Al5As3Se3 [Cm, No. 8] (carriers: holes) was studied in PBEsol, with HSE06's band energies, where its weighted hole mobility equals 43 cm²/(V s), its momentum relaxation time of holes equals 5 fs, its size of the Seebeck coefficient with 10¹⁸ holes per cm³, by that model equals 550 μV/K and its holes' density-of-states mass on HSE06's bands equals 2.78 mₑ.